Simulation summary

compound	space group	case	measured	functional	remark	result
TaNb2Mn3	P4/mmm	-	-	DFT-HSE06	-	calculated electronic band gap 0.0 eV
LiYSTe	P3m1	-	-	mBEEF	-	ΔEf -1.8 eV per atom
Ge5Sn3	P-4m2	-	-	DFT (LDA)	-	density of states N(E) averaged over approximately EF ± 0.2 eV 0.133 states/eV per atom
LaCoP	I41md	-	-	r2SCAN+rVV10	doubtful: a missing or small moment may come from starting with too little spin, or none	volume per atom 19 Å3/atom
LiNbO3-type ZnTiO3	-	+1.6% uniaxial deformation along [1-100], cell otherwise fixed	unstrained ZnTiO3 (R-3): band gap 3.1 eV	DFT-r2SCAN	-	calculated electronic band gap 3.3 eV
TiSnTe4	I-4	-	-	DFT-PBEsol	-	bulk modulus K 17 GPa
ZrTa2Mo	P4/mmm	-	-	DFT-PBEsol	-	resistivity ρ at 300 K 26 uOhm cm
ZrAgAl2	P4/mmm	-	-	DFT-HSE06	-	volume per atom 18 Å3/atom